Calculated properties

Within r²SCAN, the Ga_{Ge} defect (7-fold site) in TaBGe2 in P3m1, #156 (1 in 18) is found to have a lattice constant a of 3.784 Å, a lattice constant c of 5.521 Å and a change in volume per atom of -0.002 %.
VTaC2 in P4/mmm, #123 was studied in PET-OMat-S (machine-learned potential), where its formation energy equals -0.52 eV/atom.